Computed values

Within r²SCAN, hexagonal Cu3 Mg1 (P6₃/mmc) is found to have an abs. cross section per particle volume (small sphere in water, 400–700 nm) of 24 μm²/μm³ and an abs. cross section per particle volume (small sphere in water, 700–1350 nm) of 1.4 μm²/μm³.